Compound & Symmetry & Method & Result \\
\hline
ScNi6P4 & P-6m2 & SevenNet-l3i5 (machine-learned potential) & single-crystal elastic constant C44 43.07 GPa; Poisson's ratio (Hill) 0.383; polycrystalline P-wave velocity 6.173 km s⁻¹; transverse sound velocity v_t of the polycrystalline aggregate 2.689 km s⁻¹; Debye temperature derived from elastic moduli 394.6 K \\
AgCu2Al & I4/mmm & EAM (force field) & single-crystal elastic constant C44 51.43 GPa; Poisson's ratio (Hill) 0.370 \\
ordered Hg0.2Zn0.8Se0.2Te0.8 & R3m & Stillinger-Weber (force field) & single-crystal elastic constant C44 20.18 GPa; Poisson's ratio (Hill) 0.333; polycrystalline P-wave velocity 3.598 km s⁻¹; transverse sound velocity v_t of the polycrystalline aggregate 1.801 km s⁻¹; Debye temperature derived from elastic moduli 197.8 K \\
BeCdPb2P4 & I-4 & DFT (PBEsol) & single-crystal elastic constant C44 42.00 GPa; Poisson's ratio (Hill) 0.285; polycrystalline P-wave velocity 4.231 km s⁻¹; transverse sound velocity v_t of the polycrystalline aggregate 2.318 km s⁻¹; Debye temperature derived from elastic moduli 269.3 K \\